Simulation summary

According to r2SCAN meta-GGA, C36 ScFe2 (remark: the magnetic order is undecided) has a largest local moment of 2.48 Bohr magnetons, a μ0M of 0.90 T and an absolute value of the spin polarization at EF of 39 %. According to r2SCAN meta-GGA, CeIrCd2 in Cmcm has a largest local moment of 0.54 Bohr magnetons, a μ0M of 0.00 T, an absolute value of the spin polarization at EF of 0.0 % and a min(E_non-FM) − EFM of -4 meV per magnetic atom. According to r2SCAN meta-GGA, Cs2Fe2O3F2 in R32 has a largest local moment of 3.50 Bohr magnetons, a μ0M of 0.00 T and a min(E_non-FM) − EFM of -420 meV per magnetic atom. According to r2SCAN meta-GGA, GdPd3Si2 in Imma has a largest local moment of 7.23 Bohr magnetons, a μ0M of 0.00 T, an absolute value of the spin polarization at EF of 0.0 % and a min(E_non-FM) − EFM of -1 meV per magnetic atom. At the r2SCAN+U level, LiNiCoF6 in Cmmm shows a largest local moment of 3.12 Bohr magnetons, a μ0M of 0.24 T and a min(E_non-FM) − EFM of -42 meV per magnetic atom. According to r2SCAN meta-GGA, CrIrO4 in P-421m has a largest local moment of 1.98 Bohr magnetons, a μ0M of 0.28 T, an absolute value of the spin polarization at EF of 4 % and a min(E_non-FM) − EFM of 58.9 meV per magnetic atom. According to r2SCAN+rVV10, MnRuCl6 in R3 (remark: the magnetic order is undecided) has a largest local moment of 4.09 Bohr magnetons, a μ0M of 0.19 T, an absolute value of the spin polarization at EF of 100 % and a min(E_non-FM) − EFM of 3 meV per magnetic atom. At the r2SCAN meta-GGA level, AgTcO(PO4) in C2/c shows a largest local moment of 1.43 Bohr magnetons, a μ0M of 0.00 T and a min(E_non-FM) − EFM of -236 meV per magnetic atom. At the r2SCAN meta-GGA level, Fe2WGa in Fm-3m shows a largest local moment of 2.05 Bohr magnetons, a μ0M of 0.00 T, an absolute value of the spin polarization at EF of 0.0 % and a min(E_non-FM) − EFM of -245 meV per magnetic atom. At the r2SCAN meta-GGA level, CrV2O7 in C2 shows a largest local moment of 1.62 Bohr magnetons, a μ0M of 0.18 T, an absolute value of the spin polarization at EF of 100 % and a min(E_non-FM) − EFM of 10 meV per magnetic atom. According to r2SCAN meta-GGA, Mn6Fe3Se10 in P2 has a largest local moment of 4.17 Bohr magnetons and a μ0M of 0.10 T. According to r2SCAN meta-GGA, LaMn2N2 in I4/mmm has a largest local moment of 3.08 Bohr magnetons, a μ0M of 0.00 T, an absolute value of the spin polarization at EF of 0.0 % and a min(E_non-FM) − EFM of -361.4 meV per magnetic atom.